Simulation summary

crystal, symmetry, system, measured, theory, result
IrPtGe, F-43m, -, -, r²SCAN, lattice constant a 5.769 Å
Al1 As5 In6 Sb2, P1, "neutral interstitial Cu atom (Cuᵢ), 28-atom host supercell, chemical potentials taken from the elemental phases", -, PET-OMat-S (machine-learned potential), formation energy 1.09 eV
Ca1 Fe1 Ge2 Mn1, I4̄m2, "(100) surface, 3.9-Å-thick slab", -, PET-OMat-S (machine-learned potential), surface energy 1.21 J/m2
Pb6 S1 Se2 Te3, P3m1, "In on the Pb site (In_Pb) (site 1 of 6), substituted fraction x = 1/18", -, r²SCAN, substitution energy 0.70 eV
Ca3 Cu2 P4 Zn2, P3̄m1, "neutral P-site vacancy (V_P) (3-fold site), 33-atom host supercell, chemical potentials taken from the elemental phases", -, PET-MAD-S 1.6 (machine-learned potential), formation energy 4.14 eV
Mn, Pm3̄n, "(111) surface, 5.4-Å-thick slab", -, PBEsol+DMFT, largest lasting moment of a d shell in the paramagnet 3.475 μB; largest instantaneous moment of a d shell 3.648 μB
B2 Mg2 Rh5 V1, P4/mbm, -, -, r²SCAN+D3(BJ)-ATM, density of states within about 0.4 eV of the Fermi level 0.332 states/eV per atom; spin polarisation near the Fermi level 31.31 %; largest spin moment on one atom 0.696 μB
rocksalt CdO, -, -, "density = 8.15 g/cm³ (293 K, crystalline), a = 4.69 Å", r²SCAN+D3(BJ), density 8.181 g/cm³; mean distance to the nearest neighbour 2.353 Å; lattice constant a 4.706 Å; mean distance from Cd to its 2 nearest neighbours 2.353 Å
Ag1 Bi1 Mg1, F4̄3m, "(110) surface, 7.0-Å-thick slab", -, r²SCAN, computed band gap 0.00 eV
Hf1 O2, P4₂/nmc, "Bi on the Hf site (Bi_Hf), substituted fraction x = 1/16", -, AK13, net spin moment of the cell 1 μB; largest spin moment on one atom 0.218 μB
As1 Cu1 Sr1, P6₃/mmc, "Pd on the Cu site (Pd_Cu), substituted fraction x = 1/8", -, PET-OMAD-S+D3(BJ) (machine-learned potential), substitution energy -0.41 eV
Ba1 Ge1 La1 Si1, Cmc2₁, -, -, GGA-PBEsol, density of states within about 0.4 eV of the Fermi level 0.671 states/eV per atom; energy of mixing from BaLaSi2 and BaLaGe2 in the Cmcm structure 7.412 meV/atom
CaC2-type BaO₂, -, "(100) surface, 15.1-Å-thick slab", -, GGA-PBEsol, surface energy 0.99 J/m2
O2 Sr1, Immm, "(100) surface, 18.9-Å-thick slab", -, r²SCAN, computed band gap 2.20 eV
Sc4In3N7, Immm, "neutral Sc vacancy (site 2 of 2), 28-atom cell, from the pure elements", -, r²SCAN+rVV10, formation energy 9.82 eV
Hf1 Ni1 Pt1 Zn1, I4̄m2, -, -, r²SCAN, density of states within about 0.2 eV of the Fermi level 0.355 states/eV per atom; mean Fermi velocity 2.749 10⁵ m/s